Computed values

With r²SCAN, we obtain for Al6PtRu5 in Immm a number of 4d electrons per ruthenium atom in filled states of 7.6, a band center ε_4d − E_F of occupied Ru states of -2.08 eV, a number of 5d electrons per platinum atom in filled states of 9.0, a band center ε_5d − E_F of occupied Pt states of -4.12 eV, a number of 3p electrons per aluminum atom in filled states of 2.0 and a band center ε_3p − E_F of occupied Al states of -3.87 eV.
Calculations on InRu2Zr3 in P4/mmm with r²SCAN yield a number of 5p electrons per indium atom in filled states of 2.3 and a band center ε_5p − E_F of occupied In states of -2.75 eV.
With r²SCAN, we obtain for GaV4Nb in Cmmm a number of 4d electrons per niobium atom in filled states of 4.5, a band center ε_4d − E_F of occupied Nb states of -2.11 eV, a number of 3d electrons per vanadium atom in filled states of 3.9, a band center ε_3d − E_F of occupied V states of -1.73 eV, a number of 4s electrons per gallium atom in filled states of 1.2 and a band center ε_4s − E_F of occupied Ga states of -7.33 eV.
With r²SCAN, we obtain for Ga3Rb in I-4m2 a number of 4p electrons per rubidium atom in filled states of 6.0, a barycentre of the filled part of the Rb 4p band referenced to the valence band edge E_v of -12.73 eV, a number of 4s electrons per gallium atom in filled states of 1.1, a barycentre of the filled part of the Ga 4s band referenced to the valence band edge E_v of -6.29 eV, a number of 4p electrons per gallium atom in filled states of 2.2 and a barycentre of the filled part of the Ga 4p band referenced to the valence band edge E_v of -3.08 eV.
Calculations on C8H12N6O3 in P-1 with r2SCAN+rVV10 yield a number of 2p electrons per nitrogen atom in filled states of 3.7 and a barycentre of the filled part of the N 2p band referenced to the valence band edge E_v of -5.06 eV.
Calculations on UCu4Ba2Se6 in P2_1/c with r²SCAN yield a number of 5p electrons per barium atom in filled states of 6.0, a barycentre of the filled part of the Ba 5p band referenced to the valence band edge E_v of -13.54 eV, a number of 3d electrons per copper atom in filled states of 9.8, a barycentre of the filled part of the Cu 3d band referenced to the valence band edge E_v of -2.33 eV, a number of 6d electrons per uranium atom in filled states of 2.6 and a number of 5f electrons per uranium atom in filled states of 3.0.
Calculations on WNiCaSrO6 in Pc with r2SCAN+U yield a number of 3d electrons per nickel atom in filled states of 8.2, a barycentre of the filled part of the Ni 3d band referenced to the valence band edge E_v of -2.37 eV, a number of 5d electrons per tungsten atom in filled states of 3.0, a barycentre of the filled part of the W 5d band referenced to the valence band edge E_v of -4.34 eV, a number of 2p electrons per oxygen atom in filled states of 5.1 and a barycentre of the filled part of the O 2p band referenced to the valence band edge E_v of -2.36 eV.
Calculations on ZrSnO4 in I41/a with r²SCAN yield a number of 2p electrons per oxygen atom in filled states of 5.0 and a barycentre of the filled part of the O 2p band referenced to the valence band edge E_v of -2.10 eV.
With r²SCAN, we obtain for Y2Fe2RhIr2B4 in Fmmm a number of 5d electrons per iridium atom in filled states of 7.8, a band center ε_5d − E_F of occupied Ir states of -3.50 eV, a number of 2p electrons per boron atom in filled states of 2.5 and a band center ε_2p − E_F of occupied B states of -3.83 eV.
Calculations on SrAs in P-62m with r2SCAN+rVV10 yield a number of 4s electrons per arsenic atom in filled states of 1.7, a barycentre of the filled part of the As 4s band referenced to the valence band edge E_v of -10.03 eV, a number of 4p electrons per arsenic atom in filled states of 4.4 and a barycentre of the filled part of the As 4p band referenced to the valence band edge E_v of -1.92 eV.
With r²SCAN, we obtain for C40 VGe2 in P6_422 a number of 3d electrons per vanadium atom in filled states of 4.1, a band center ε_3d − E_F of occupied V states of -1.79 eV, a number of 4s electrons per germanium atom in filled states of 1.4, a band center ε_4s − E_F of occupied Ge states of -8.85 eV, a number of 4p electrons per germanium atom in filled states of 2.7 and a band center ε_4p − E_F of occupied Ge states of -4.42 eV.
With r²SCAN, we obtain for ScCrRh4In2 in P4/mmm a number of 5s electrons per indium atom in filled states of 1.1, a band center ε_5s − E_F of occupied In states of -6.47 eV, a number of 5p electrons per indium atom in filled states of 2.2 and a band center ε_5p − E_F of occupied In states of -3.46 eV.
Calculations on Sc4InGaO in Cmcm with r²SCAN yield a number of 4s electrons per gallium atom in filled states of 1.3, a band center ε_4s − E_F of occupied Ga states of -6.35 eV, a number of 4p electrons per gallium atom in filled states of 2.8, a band center ε_4p − E_F of occupied Ga states of -1.73 eV, a number of 2p electrons per oxygen atom in filled states of 4.9 and a band center ε_2p − E_F of occupied O states of -6.85 eV.
Calculations on GaAcLa2N4 in Cmcm with r²SCAN yield a number of 2p electrons per nitrogen atom in filled states of 4.0 and a barycentre of the filled part of the N 2p band referenced to the valence band edge E_v of -1.66 eV.
Calculations on TiRh5In4 in P4/mmm with r²SCAN yield a number of 5p electrons per indium atom in filled states of 2.0 and a band center ε_5p − E_F of occupied In states of -4.17 eV.
Calculations on PdAg6F8 in P-31m with r²SCAN yield a number of 4d electrons per silver atom in filled states of 9.9, a barycentre of the filled part of the Ag 4d band referenced to the valence band edge E_v of -1.25 eV, a number of 4d electrons per palladium atom in filled states of 8.4, a barycentre of the filled part of the Pd 4d band referenced to the valence band edge E_v of -1.96 eV, a number of 2p electrons per fluorine atom in filled states of 5.7 and a barycentre of the filled part of the F 2p band referenced to the valence band edge E_v of -3.73 eV.
Calculations on AgRbHCl3 in C2/m with r2SCAN+rVV10 yield a number of 4p electrons per rubidium atom in filled states of 6.0, a barycentre of the filled part of the Rb 4p band referenced to the valence band edge E_v of -9.39 eV, a number of 4d electrons per silver atom in filled states of 9.8, a barycentre of the filled part of the Ag 4d band referenced to the valence band edge E_v of -2.40 eV, a number of 1s electrons per hydrogen atom in filled states of 0.4 and a barycentre of the filled part of the H 1s band referenced to the valence band edge E_v of -6.34 eV.
With r²SCAN, we obtain for BiLi5O5 in C2/m a number of 6s electrons per bismuth atom in filled states of 0.9, a barycentre of the filled part of the Bi 6s band referenced to the valence band edge E_v of -8.36 eV, a number of 6p electrons per bismuth atom in filled states of 1.1, a barycentre of the filled part of the Bi 6p band referenced to the valence band edge E_v of -3.76 eV, a number of 2p electrons per oxygen atom in filled states of 5.2 and a barycentre of the filled part of the O 2p band referenced to the valence band edge E_v of -1.61 eV.
With r²SCAN, we obtain for Ba2C4O4N4 in P-1 a number of 5p electrons per barium atom in filled states of 6.0, a barycentre of the filled part of the Ba 5p band referenced to the valence band edge E_v of -10.63 eV, a number of 2p electrons per carbon atom in filled states of 1.8, a barycentre of the filled part of the C 2p band referenced to the valence band edge E_v of -5.53 eV, a number of 2p electrons per oxygen atom in filled states of 4.9 and a barycentre of the filled part of the O 2p band referenced to the valence band edge E_v of -3.08 eV.
Calculations on GaCa4P in P4/mmm with r²SCAN yield a number of 4s electrons per gallium atom in filled states of 1.6, a band center ε_4s − E_F of occupied Ga states of -5.68 eV, a number of 4p electrons per gallium atom in filled states of 4.1, a band center ε_4p − E_F of occupied Ga states of -0.76 eV, a number of 3p electrons per phosphorus atom in filled states of 5.0 and a band center ε_3p − E_F of occupied P states of -2.79 eV.
With r²SCAN, we obtain for SnInIrCa in Cmc2_1 a number of 5s electrons per tin atom in filled states of 1.4, a band center ε_5s − E_F of occupied Sn states of -7.71 eV, a number of 5p electrons per tin atom in filled states of 2.9 and a band center ε_5p − E_F of occupied Sn states of -3.20 eV.
Calculations on C10H10CdI2N10 in P-1 with r2SCAN+rVV10 yield a number of 1s electrons per hydrogen atom in filled states of 0.6, a barycentre of the filled part of the H 1s band referenced to the valence band edge E_v of -6.79 eV, a number of 5p electrons per iodine atom in filled states of 5.6 and a barycentre of the filled part of the I 5p band referenced to the valence band edge E_v of -0.78 eV.
With r2SCAN+U, we obtain for WMnYRbO6 in P2_1 a number of 5d electrons per tungsten atom in filled states of 3.0, a barycentre of the filled part of the W 5d band referenced to the valence band edge E_v of -5.37 eV, a number of 2p electrons per oxygen atom in filled states of 5.0 and a barycentre of the filled part of the O 2p band referenced to the valence band edge E_v of -3.54 eV.
Calculations on PbC10N2H8Br2 in C2/m with r2SCAN+rVV10 yield a number of 2p electrons per nitrogen atom in filled states of 3.6, a barycentre of the filled part of the N 2p band referenced to the valence band edge E_v of -4.48 eV, a number of 1s electrons per hydrogen atom in filled states of 0.7, a barycentre of the filled part of the H 1s band referenced to the valence band edge E_v of -6.22 eV, a number of 6s electrons per lead atom in filled states of 2.0 and a barycentre of the filled part of the Pb 6s band referenced to the valence band edge E_v of -6.02 eV.
Calculations on Pt5Rh5V2 in C2/m with r²SCAN yield a number of 3d electrons per vanadium atom in filled states of 3.7, a band center ε_3d − E_F of occupied V states of -2.52 eV, a number of 4d electrons per rhodium atom in filled states of 8.2, a band center ε_4d − E_F of occupied Rh states of -2.92 eV, a number of 5d electrons per platinum atom in filled states of 8.8 and a band center ε_5d − E_F of occupied Pt states of -4.07 eV.
With r²SCAN, we obtain for Zn7Cu4Sr3 in C2/m a number of 3d electrons per copper atom in filled states of 9.8, a band center ε_3d − E_F of occupied Cu states of -3.12 eV, a number of 3d electrons per zinc atom in filled states of 10 and a band center ε_3d − E_F of occupied Zn states of -7.46 eV.
Calculations on IrSrGe2 in Cmcm with r²SCAN yield a number of 5d electrons per iridium atom in filled states of 8.2, a band center ε_5d − E_F of occupied Ir states of -2.99 eV, a number of 4s electrons per germanium atom in filled states of 1.5, a band center ε_4s − E_F of occupied Ge states of -8.67 eV, a number of 4p electrons per germanium atom in filled states of 3.0 and a band center ε_4p − E_F of occupied Ge states of -3.26 eV.
Calculations on PaRb3Ge2Se6 in C2/m with r2SCAN+rVV10 yield a number of 4p electrons per rubidium atom in filled states of 6.0, a barycentre of the filled part of the Rb 4p band referenced to the valence band edge E_v of -11.12 eV, a number of 6d electrons per protactinium atom in filled states of 2.8, a number of 5f electrons per protactinium atom in filled states of 1.6, a barycentre of the filled part of the Pa 5f band referenced to the valence band edge E_v of -1.21 eV and a number of 4s electrons per germanium atom in filled states of 1.9.
With r²SCAN, we obtain for Co7V3 in C2/m a number of 3d electrons per vanadium atom in filled states of 3.9, a band center ε_3d − E_F of occupied V states of -2.68 eV, a number of 3d electrons per cobalt atom in filled states of 7.9 and a band center ε_3d − E_F of occupied Co states of -2.33 eV.
Calculations on NpTlLiS3 in Cmcm with r²SCAN yield a number of 6s electrons per thallium atom in filled states of 1.9, a barycentre of the filled part of the Tl 6s band referenced to the valence band edge E_v of -4.27 eV, a number of 6p electrons per thallium atom in filled states of 0.8, a number of 6d electrons per neptunium atom in filled states of 2.3, a number of 5f electrons per neptunium atom in filled states of 3.9 and a barycentre of the filled part of the Np 5f band referenced to the valence band edge E_v of -0.91 eV.
Calculations on Au7GeBi2 in P-4m2 with r²SCAN yield a number of 5d electrons per gold atom in filled states of 9.7, a band center ε_5d − E_F of occupied Au states of -4.50 eV, a number of 4s electrons per germanium atom in filled states of 1.8, a band center ε_4s − E_F of occupied Ge states of -8.27 eV, a number of 4p electrons per germanium atom in filled states of 2.8 and a band center ε_4p − E_F of occupied Ge states of -3.93 eV.
With r²SCAN, we obtain for Au7ZnAl2 in I4/mmm a number of 5d electrons per gold atom in filled states of 9.7, a band center ε_5d − E_F of occupied Au states of -4.92 eV, a number of 3d electrons per zinc atom in filled states of 10, a band center ε_3d − E_F of occupied Zn states of -7.73 eV, a number of 3p electrons per aluminum atom in filled states of 2.5 and a band center ε_3p − E_F of occupied Al states of -4.18 eV.